Al2Y6BC [Fm-3m, No. 225], spin-orbit: if heavy; isotropic Eliashberg theory in r²SCAN; superconducting critical temperature T_c from the isotropic Eliashberg equations: 2.2 K
Ba2Sr2AsPH2 [P21], wavelength: 1550; HSE06 hybrid DFT; real part of the complex refractive index at 1550 nm from HSE06 bands: 2.51; double refraction at 1550 nm calculated from HSE06 hybrid-functional bands: 0.073
ZrO2 [C2/m]; r²SCAN0; E_f: -3.73 eV per atom [expt.: ZrO2 (phase not stated): formation enthalpy = -1090 kJ/mol (298 K)]
Cu3Sc3Sb4 [I-43d, No. 220], temperature: 300, bands: hse06, carriers: holes, doping: 19; strained cells' stresses (r²SCAN); P-wave modulus M as provided to AMSET: 150 GPa
Mo2As [P4/nmm, No. 129]; r2SCAN meta-GGA; atomic volume: 15.7 Å³/atom
SnTi2O5 [Cmcm, No. 63], (001) surface plane; r2SCAN meta-GGA; ionisation energy: 4.70 eV
Bi2KRbO6 [P4/mmm, No. 123], (101) surface plane; r2SCAN meta-GGA (remark: perhaps lowered by a distortion); surface energy: 0.83 J/m²
LaGd4Y3O8Te2F4 [P4mm]; Meep, on r²SCAN with the gap of HSE06; extinction ratio of the wire grid at 193 nm: 41.2 dB; WGP transmittance at 193 nm: 29 %